amorphous InGaZnO4, O atom (bonded to 2 Ga and 1 Zn at 1.85 to 1.94 Å), defect-free, quenched sample 5 by LAK on r2SCAN geometries (remark: such values missed their lab check; a learned potential made the glass) → ¹⁷O C_Q 4.90 MHz